Simulation summary

Formula & System & Functional & Closest ruthenium–zinc distance, charge state +2 [Å] & Closest ruthenium–zinc distance, charge state +1 [Å] & Closest ruthenium–zinc distance, charge state 0 [Å] & Closest ruthenium–zinc distance, charge state -2 [Å] \\
\hline
zinc telluride & interstitial Ru atom (Ru$_{\mathrm{i}}$) & hybrid DFT (HSE06) & 2.79 & 2.71 & 2.65 & 2.44 \\